Task: estimate the r2SCAN result for monoclinic Sc2Te4O11 (C2/c).
Answer: mass density 5.65 g/cm³, formation energy ΔEcp relative to the most competing phases 24 meV per atom and E_coh 4.74 eV atom⁻¹